Simulation summary

crystal & case & method & remark & Hf Bader charge (ground state) [e] & net Bader charge of the core-ionized hafnium atom, core-hole charge included [e] \\
\hline
clean monoclinic HfO2(001) surface & surface Hf atom (bonded to 5 O, and to Cl of the adsorbate; 0.9 Å below the adsorbate-free surface's top heavy atom; Hf-O 1.93 to 2.18 Å, Hf-adsorbate Cl 2.79 Å) beside reacted Si2Cl6 (split into Cl4Si2 (on O) and 2 × Cl (on Hf)), coverage 0.95 per nm² & r2SCAN on r2SCAN+rVV10 geometries & the surface is metastable, as it has a lower form; other products may be lower & 2.59 & 2.71 \\